Compound	Space group	System	Functional	Result	experiment
InGaO₃	P6₃/mmc	Cd at the Ga position (CdGa), 1 in every 6 substituted	PBE	lattice parameter a 3.407 Å; unit-cell parameter c 12.36 Å; ⟨dNN⟩ (dopant site, 5-fold coordination) 2.189 Å; volumetric strain based on volume per atom 3.420 %	-
IGZO (InGaZnO₄)	R3m	Si at the Ga position (SiGa), 1 in every 4 substituted	r2SCAN	calculated maximum bandgap in the neighbourhood of the Fermi energy 1.797 eV; calculated E_LUMO − E_HOMO 0.000 eV	undoped InGaZnO4 (R-3m): band gap = 3.5 eV (single crystal)